Simulation summary

| crystal | space group | case | method | remark | result | experiment |
|---|---|---|---|---|---|---|
| AlN2Sc | R-3m, rhombohedral | - | SevenNet-0 (machine-learned potential) | - | volume 10 Å³ per atom | - |
| zinc-blende cadmium sulfide | - | at 8 GPa | PBE | doubtful | mean electronic relative permittivity 6.079; long-wavelength refractive index (mean over directions) 2.466 | CdS (hawleyite, F-43m) at ambient pressure: refractive index = 2.5 (at 589 nm); CdS (zincblende, F-43m) at ambient pressure: electronic permittivity = 5.27 |
| In3N6Sc2Y | Cm, monoclinic | -2.4% biaxial strain in the (001) plane | MACE-MPA-0 (machine-learned potential) | - | energy relative to the unstrained cell 13.10 meV/atom; mean in-plane stress, positive in tension -7.094 GPa | - |
| Cd2SeTe | P3m1, trigonal | -1.5% biaxial strain in the (11-20) plane, other dimensions held | r²SCAN | - | theoretical band gap 0.8 eV | - |
| GaInO6Sc2 | P-3m1, trigonal | +2% biaxial strain in the (0001) plane | r²SCAN0 | - | theoretical smallest direct gap 4.524 eV | - |
| Co4GeSi3 | R3, rhombohedral | +3% biaxial strain in the (10-10) plane | PBEsol | - | lattice constant c 7.943 Å; density 7.206 g/cm³; mean distance to the nearest neighbour 2.312 Å; shortest distance from Si to its first shell of neighbours 2.277 Å; longest distance from Si to its first shell of neighbours 2.855 Å; strain normal to the (10-10) plane -2.114 % | - |
| InGa5As6 | R3 | on the lattice of InGa5P6 | PBEsol+D3 | - | electron effective mass 0.12 electron masses | - |
| Ge5Si | P3m1, trigonal | - | MACE-MPA-0 (machine-learned potential) | - | volume 23 Å³ per atom | - |
| COSc2 | R-3m, rhombohedral | - | LDA | doubtful: it includes the strain energy of another functional's geometry | formation energy -2.1 eV per atom | - |
| B2Ni2O6Sr | I4/mcm, tetragonal | - | r²SCAN | - | theoretical gap between filled and empty bands at the mesh's k-points, which can be wider than the band gap (0 if under 0.1 eV) 0.12 eV | - |
| Al3Pt2 | P-3m1, trigonal | -2.4% biaxial strain in the (0001) plane | PBE | - | volume 16 Å³ per atom | - |
| S3SeSn2 | Cm, monoclinic | at 6 GPa | r²SCAN+D3(BJ) | - | longest distance from Se to its first shell of neighbours 2.653 Å; change in volume -12.03 % | - |